Calculated properties

- the reaction SiH3CH3* → SiH2CH3* + H* on Si-terminated C54-TiSi2(111) precovered with 3.7 N(CH3)2 per nm², 1.36 nm² cell: rev-vdW-DF2 (remark: the barrier may be too high, as the path starts above the reactants' lowest state; the layer rearranges into a higher form than its reference, and a lower one may exist) Si–H distance in the transition state, breaking bond 1.65 Å, magnitude of the imaginary vibrational wavenumber at the saddle point, slab kept rigid 74 1/cm, Bader charge on the adsorbate in the transition state (net) -0.25 e, zero-point energy contribution to the forward activation barrier -0.04 eV
- Bi_2 on Ru(0001) with 1 ML of H in fcc hollows, unreacted with the surface: r2SCAN+rVV10 (remark: this method missed its lab check) ΔE(upright or heaped − flat-lying) 2.47 eV
- F_i in a-In-Ga-Zn-O (In:Ga:Zn = 5:1:6), at a site where it rests at charge -1 as a fluoride ion, with F bonded to Ga at 2.02 Å, In at 2.33 Å, Zn at 2.45 Å, Fermi level at the conduction band minimum, against ½F2: hybrid DFT (HSE06) (remark: a learned potential made the glass; not checked against measurements; one site in one model; includes a lasting rearrangement of the glass) formation energy in charge state -1 -3.11 eV
- reaction Al(C2H5)3(g) + 1/3 [CuI]3(g) → Cu(s) + Al(C2H5)2I(g) + 1/2 C2H4(g) + 1/2 C2H6(g): optB88-vdW//rev-vdW-DF2 (remark: this method missed its lab check, putting depositions too far uphill) Gibbs free energy of reaction at 200 °C and 1 bar partial pressure of each gas -1.25 eV, Gibbs free energy of reaction at 300 °C and 1 bar partial pressure of each gas -1.32 eV, Gibbs free energy of reaction at 400 °C and 1 bar partial pressure of each gas -1.39 eV
- reaction Cu(dmap)2* → Cu(dmap)* + dmap* on Al/Cu-terminated η2-CuAl(001) (axes b < c < a), dmap: 1-dimethylamino-2-propoxide: r2SCAN+rVV10//rev-vdW-DF2 (remark: the same calculation in rev-vdW-DF2 missed its lab check; the saddle has no imaginary mode on a rigid slab; it probably has a faster way to split) activation energy (Ea) relative to the adsorbed reactant state 0.76 eV, saddle-point energy with respect to the gaseous reactant -4.46 eV
- O_i in a-In-Ga-Zn-O (In:Ga:Zn = 2:1:2), at a site where it rests at charge 0 as a peroxide ion, with O bonded to Ga at 2.12 Å, In at 2.23 Å, and O bonded to Ga at 1.94 Å, Zn at 1.97 Å, Fermi level at the conduction band minimum, against ½O2: DD-PBE0 (remark: a learned potential made the glass; not checked against measurements, and a related check on crystals missed; one site in one model) formation energy in charge state -2 -1.60 eV
- indium phosphide (InP), P interstitial, charge +3, atom: P with 4 P at 2.36 to 2.38 Å, part of the defect: r2SCAN ΔSCF (remark: such values missed their lab check, which had only other elements; one k-point can split like atoms by about 0.3 eV; less sure, as charge may have moved towards the hole) P 2p core-level shift (CLS) referenced to the ideal bulk crystal 3.09 eV, final-state term of the P 2p CLS (referenced to the defect-free bulk) -0.11 eV
- SnS2-supported PtSSe layer (Se-Pt-S bottom to top) in AbC AbC registry, sites lettered from the bottom, anions in capitals, strained to a common lattice: optB86b-vdW (remark: not checked against measurements; sensitive to the choice of valence shells) distance from the top atomic plane of the lower layer to the bottom atomic plane of the upper layer 2.910 Å
- fluorinated monoclinic HfO2(001) with 7.6 × 10¹⁴ bridging F atoms/cm², S atom (bonded to H and C, and to Hf of the surface; donating an H bond to O) of intact adsorbed EtSH, coverage 0.95 per nm²: HSE06 ΔSCF on r2SCAN+rVV10 geometries (remark: its lab check passed, but had no case like this; one of several forms of this termination; the surface is metastable, as it has a lower form) EB(S 2p3/2) (adsorbate-free surface E_vac = 0, calibrated to one experimental line) 169.23 eV
- Ga vacancy decorated with H near the interface of a Si3N4 overlayer on the polar faces of Al0.25Ga0.75N, 3.2 Å into the Al0.25Ga0.75N from interface 1, the metal face, (0001), of Al0.25Ga0.75N against Si3N4: hybrid DFT (HSE06) (remark: one site in one model; the defect moves or rebonds away from this site; includes a wider rearrangement of the stack; not checked against measurements) H binding energy, EF at the valence band top of Al0.25Ga0.75N, reference interstitial H 5.8 Å into Al0.25Ga0.75N, positive when bound 0.63 eV
- gallium arsenide (GaAs), Be–vacancy defect pair (Be_Ga–V_Ga), net spin 2 μB at charge -2 and 1 μB at charge -3: DFT (r2SCAN) (remark: the pair isn't bound at some charges; such energies were too low in their lab check) vertical transition energy for radiative electron capture, initial charge state -2 0.33 eV, E_opt (vertical), electron photoionization to the conduction band from charge -3 0.51 eV, vertical transition energy for radiative hole capture, initial charge state -3 0.45 eV, E_opt (vertical), hole photoionization to the valence band from charge -2 0.63 eV
- the aqueous cleavage of the Si-O bond of Si(OH)2F-OSiH3 (a cluster model of SiO2) by HF2⁻, 1 further explicit water, etchant at 1 mol/L, associative path: ωB97M-V/SMD//B3LYP-D4 (remark: this method missed its lab check; with so few waters the separated reactants lie too high, so the etchant seems too reactive) Eel(reactant complex) − Eel(separated reactants) -51.2 kJ/mol, TS1 electronic energy relative to the free reactants (Si-F bond forms) -46.9 kJ/mol, electronic energy of the adduct intermediate relative to the separated reactants -62.5 kJ/mol, E_elec(TS2, Si–O breaking and H transfer) − E_elec(separated reactants) -32.1 kJ/mol, product complex (PC) electronic energy relative to infinitely separated reactants -82.1 kJ/mol
- indium gallium oxide (amorphous, 3 In per 1 Ga), Ga atom (bonded to 6 O; 2.43 Å from the defect) at interstitial H (charge +1; as a hydroxyl; nearest metals Ga at 2.4 Å, In at 2.6 Å, In at 2.7 Å, In at 2.8 Å and In at 3.1 Å): DFT (r2SCAN) (remark: such values missed their lab check; a learned potential made the glass) nuclear quadrupole coupling constant C_Q of ⁷¹Ga 13.0 MHz, η (EFG) 0.09
- 4H-SiC (space group P63mc), Al on Si's site next to interstitial O, in its lowest form at each charge: DD-r2SCAN (remark: not checked against measurements) lowest principal elastic dipole moment at charge 0 (positive sign: defect expands the lattice) 12.8 eV, second-largest principal component of the elastic dipole tensor for charge state 0 (positive if the defect expands the lattice) 13.0 eV, maximum eigenvalue of the elastic dipole tensor Pij for q = 0 (positive = expansive) 31.2 eV
- uncovered (110) face of molybdenum, band of the Si-H stretch of SiH bonded to three Mo (one mode per cell) at the reacting site after the step SiH3(NiPr2) → SiH3* + NiPr2*, 1.1 nm² cell: r2SCAN+rVV10 (remark: such values missed their lab check in r2SCAN+rVV10; the product may have lower forms) ω_harm 2167 1/cm, 0→1 transition wavenumber (Morse oscillator estimate) 2085 1/cm, ν̃_harm with H replaced by ²H 1560 1/cm
- one additional Cl atom incorporated in an amorphous Ru37Ta37N26 matrix, mean over cells, without zero-point energy: PBEsol on rescaled r2SCAN geometries (remark: not checked against measurements; a most stable site has a host atom moved to another place, and a lower one may have been missed; an unconverged hop may be higher; a site's energy may be too low, if the glass itself settled; leaves out a cell with no converged saddle; for H in metallic glasses such barriers are mostly above the measured ones; a learned potential made the glass) Ea,diff 3.25 eV
- indium zinc oxide (amorphous, 1 In per 2 Zn), Zn atom (bonded to 4 O; to 5 O without the defect; 2.21 Å from the defect) at an O vacancy (charge +2; the missing O was bonded to 1 In and 3 Zn; nearest metals Zn at 1.6 Å, Zn at 2.2 Å, Zn at 2.2 Å, In at 3.2 Å and In at 3.3 Å): DFT (r2SCAN) (remark: such values missed their lab check; a learned potential made the glass; includes a lasting rearrangement of the glass) zinc-67 quadrupolar coupling C_Q 16.4 MHz, η (EFG) 0.78
- Al2O3 film on the In0.5Ga0.5As(110) substrate, Al atom (bonded to 4 O at 1.79 to 1.89 Å and 1 F at 1.83 Å; bonded to the added F; 1.4 Å into the amorphous Al2O3 from the interface) at a Ga dangling bond (backed by three As) with added F (charge 0; 0.6 Å into the In0.5Ga0.5As from the interface) in a stack: r2SCAN ΔSCF on HSE06 geometries (remark: atoms' shifts narrowly missed their lab check; one small model of the interface; the alloy is an ordered stand-in; the frozen core made Al's shifts 12% off in test molecules) ΔBE(Al 2p) vs. the interior mean of defect-free amorphous Al2O3 -0.23 eV
- aqueous oxidation of the Si-P bond of Si(OH)3-PH2 (a cluster model of phosphorus-doped silicon) by HO2⁻, 3 further explicit waters, etchant at 1 mol/L, multistep oxidation: DLPNO-CCSD(T)/CBS//B3LYP-D4 plus ωB97M-V/SMD solvation (remark: this method missed its lab check; the change with temperature is unreliable) log10 of the pseudo-first-order Eyring rate constant per bond in s⁻¹ at 80 °C and 1 mol/L etchant 6.7
- indium gallium oxide (amorphous, 1 In per 2 Ga), O atom (bonded to 1 In and 2 Ga at 1.85 to 2.11 Å), defect-free, quenched sample 4: r2SCAN with semicore states (remark: such values missed their lab check; a learned potential made the glass) ¹⁷O quadrupolar coupling constant C_Q 5.39 MHz
- indium zinc oxide (amorphous, 1 In per 5 Zn), O atom (bonded to 1 In and 3 Zn; 3.42 Å from the defect) at an O vacancy (charge +2; the missing O was bonded to 1 In and 3 Zn; nearest metals Zn at 2.0 Å, Zn at 2.2 Å, Zn at 2.5 Å, In at 2.6 Å and In at 3.3 Å): HSE06 on r2SCAN geometries (remark: such values missed their lab check; a learned potential made the glass) ¹⁷O quadrupolar coupling constant C_Q 2.93 MHz
- OH(ads) on Cl-precovered Ir(111) with an Cl areal density of 7.8 × 10^14 cm⁻², 1.03 nm² cell: RPBE//rev-vdW-DF2 (remark: the same calculation in rev-vdW-DF2 missed its lab check on clean surfaces; the layer rearranges into a higher form than its reference, and a lower one may exist; the search may have missed a lower arrangement of the layer) formation energy with H2O(g) and H2(g) as reference states 1.02 eV, adsorption energy difference from the bare surface (positive if weaker) 0.35 eV
- amorphous multicomponent oxide with In, Ga and Zn cations in a mole ratio of 4:1:1, O atom (bonded to 4 In; 3.92 Å from the defect) (the higher in coupling of 2 such) at two interstitial H from a split H2 (charge 0; as one H on metal and a hydroxyl; the metals nearest to either H are In at 1.8 Å, In at 2.6 Å, In at 2.6 Å, In at 2.6 Å and In at 2.7 Å): HSE06 on r2SCAN geometries (remark: such values missed their lab check; a learned potential made the glass) ¹⁷O quadrupolar coupling constant C_Q 2.88 MHz
- InF3(01-12), reaction In* + 3 F* + 3 CF3COOH(g) → In vacancy + In(CF3COO)3(g) + 3 HF(g) at a top In atom (originally bonded to 6 F), 1.17 nm² cell: ωB97M-V//r2SCAN+rVV10 (remark: r2SCAN+rVV10 missed its lab check on which materials etch) overall reaction energy per removed atom 3.59 eV